DFT results

| crystal | space group | system | method | bulk modulus [GPa] |
|---|---|---|---|---|
| L21 Rh2CuSn | - | - | DFT (r2SCAN) | 200 |
| C15 TaCo2 | Fd-3m | nonmagnetic calculation | DFT (PBE) | 252 |
| MnFeO3(OH) | Pc | - | r²SCAN+rVV10 | 198 |
| K2Ga3 | I4/mmm | - | DFT (r2SCAN) | 27 |
| EuIr3P | P4/nmm | - | DFT (r2SCAN) | 203 |
| Pr3ScBi5 | P63/mcm | - | DFT (r2SCAN) | 57 |
| Fe4Ni5Ge3 | P4/mmm | - | DFT (r2SCAN) | 175 |
| L10 CoPt | - | - | DFT (r2SCAN) | 230 |